First-principles data

PtPdSi2 [Pmc21], (0 1 0) face, 18.2 Å film | PBE | density of states within about 0.2 eV of the Fermi energy: 0.433 states/eV per atom
CoRuGeSi [P4mm] | PBEsol | density of states within about 0.2 eV of the Fermi energy: 0.714 states/eV per atom | Fermi velocity averaged over the Fermi surface: 2.398 10⁵ m/s
TaNb, (010)-oriented film, about 14 Å thick ({110} on the underlying cubic axes) | PW91 | density of states within about 0.2 eV of the Fermi energy: 1.294 states/eV per atom
AgCuIn6 [C2/m] | r2SCAN | density of states within about 0.2 eV of the Fermi energy: 0.347 states/eV per atom
dhcp Co [P63/mmc] | LDA | density of states within about 0.2 eV of the Fermi energy: 0.964 states/eV per atom | Fermi velocity averaged over the Fermi surface: 3.107 10⁵ m/s | spin polarization near EF: -64.69 % | largest local spin magnetic moment μ_spin: 1.642 μB [measured: Co (phase not stated): ordered moment = 1.71 μB (for Co, net of 3d and 4s parts, neutron diffraction)]
MoO2, (100)-oriented film, about 9 Å thick, with Se for the outermost O | LDA | density of states within about 0.2 eV of the Fermi energy: 0.739 states/eV per atom | spin polarization near EF: 6.87 % | largest local spin magnetic moment μ_spin: 0.889 μB
PtNiSiGe [P21], (0 0 1) face, 14.1 Å film | PW91 | density of states within about 0.2 eV of the Fermi energy: 0.347 states/eV per atom
PdNiGe [Pmn21], (1 0 0) face, 7.8 Å film | PBEsol | density of states within about 0.2 eV of the Fermi energy: 0.618 states/eV per atom
ferrite (Fe), (1 1 0) face, 4.0 Å film | PBE | density of states within about 0.2 eV of the Fermi energy: 1.185 states/eV per atom | spin polarization near EF: -58.84 % | largest local spin magnetic moment μ_spin: 2.624 μB
TiTaSi2 [Immm], (1 0 0) face, 3.6 Å film | WC (remark: doubtful) | density of states within about 0.2 eV of the Fermi energy: 0.976 states/eV per atom
Nb, (1 1 0) face, 11.7 Å film | WC | density of states within about 0.2 eV of the Fermi energy: 1.427 states/eV per atom
alpha-Ti2O3, (0001) face, 4.6 Å film | PBEsol | density of states within about 0.2 eV of the Fermi energy: 0.618 states/eV per atom
TaC, (11-20)-oriented film, about 8 Å thick | PBEsol (remark: doubtful) | density of states within about 0.2 eV of the Fermi energy: 0.365 states/eV per atom
NiB, (001) film, about 9 Å thick, with C for the outermost B | PBEsol | density of states within about 0.2 eV of the Fermi energy: 0.515 states/eV per atom
Ni2GeSi [Pmm2], (1 1 0) face, 9.1 Å film | PBE | density of states within about 0.2 eV of the Fermi energy: 0.287 states/eV per atom
Mo2GeSi3 [Amm2], (0 1 0) face, 9.1 Å film | r2SCAN | density of states within about 0.2 eV of the Fermi energy: 0.407 states/eV per atom
VWSi4 [Cmmm], (010) surface, 7.8 Å film | PBEsol | density of states within about 0.2 eV of the Fermi energy: 0.638 states/eV per atom
BaFe2S4 [I4/m], (100) surface, 10.9 Å film | PBE (remark: doubtful) | density of states within about 0.2 eV of the Fermi energy: 0.875 states/eV per atom
ScCoSn [Fmmm], (1 1 0) face, 4.6 Å film | PBE | density of states within about 0.2 eV of the Fermi energy: 0.806 states/eV per atom
Pt3Hg [Pm-3m], (1 1 1) face, 11.5 Å film | PBEsol | density of states within about 0.2 eV of the Fermi energy: 1.013 states/eV per atom
WGeSi [Ibam], (100) surface, 4.0 Å film | r2SCAN | density of states within about 0.2 eV of the Fermi energy: 0.656 states/eV per atom
SrN2 [I4/mmm], (1 0 0) face, 13.5 Å film | PBE | density of states within about 0.2 eV of the Fermi energy: 0.622 states/eV per atom
MnFeGaAs [P21] | PBEsol | density of states within about 0.2 eV of the Fermi energy: 0.661 states/eV per atom | spin polarization near EF: -54.82 % | largest local spin magnetic moment μ_spin: 1.841 μB
AuCuSnBi [P3m1] | PBE | density of states within about 0.2 eV of the Fermi energy: 0.434 states/eV per atom | Hill shear modulus: 19.16 GPa | Young's modulus (Voigt–Reuss–Hill average): 52.83 GPa | elastic modulus C11: 93.04 GPa | elastic modulus C12: 66.34 GPa | elastic modulus C13: 54.15 GPa
TiRu2 [I41/amd], (001) surface, 17.6 Å film | PBEsol | density of states within about 0.2 eV of the Fermi energy: 1.240 states/eV per atom
ReRh, (110) film, about 10 Å thick ({100} on the underlying cubic axes), with Pt for the outermost Rh | PBE | density of states within about 0.2 eV of the Fermi energy: 1.194 states/eV per atom
Ir2P, (111) film, about 10 Å thick | r2SCAN | density of states within about 0.2 eV of the Fermi energy: 0.306 states/eV per atom
Ta3CN2 [Cm], (0 1 0) face, 4.4 Å film | r2SCAN | density of states within about 0.2 eV of the Fermi energy: 0.799 states/eV per atom
Mn3Ir [P63/mmc], (0001) surface, 4.0 Å film | PBEsol (remark: doubtful) | density of states within about 0.2 eV of the Fermi energy: 1.106 states/eV per atom
PbSiCSn [Pmm2], free-standing 2D crystal, 3 layers | vdW-DF-cx | density of states within about 0.2 eV of the Fermi energy: 0.283 states/eV per atom
Al [Fm-3m], (111) surface, 11.5 Å film | r2SCAN | density of states within about 0.2 eV of the Fermi energy: 0.407 states/eV per atom
B2 ScCd [Pm-3m], (1 1 0) face, 14.8 Å film | WC | density of states within about 0.2 eV of the Fermi energy: 1.266 states/eV per atom